Simulation summary

Calculations on Gd3Mg3TlIn2 (P-62m) with r²SCAN yield a quadrupole coupling size (Mg) of 1.78 MHz, a highest NQR line (Mg) of 0.480 MHz, a field gradient Vzz (Tl) of -7.01 ×10²¹ V/m², a field gradient's asymmetry (Tl) of 0.18, a field gradient Vzz (In) of -8.61 ×10²¹ V/m² and a field gradient's asymmetry (In) of 0.02. Calculations on Fr2 O12 Po3 Ta1 (R-3m) with r²SCAN (remark: One compound that might be among its lowest competing phases, Fr4(O2)9 (structure by analogy, space group P2_1/c, with 44 atoms in its primitive cell), went uncalculated, so the energy above the hull may be too low) yield an energy above hull of 35 meV/atom.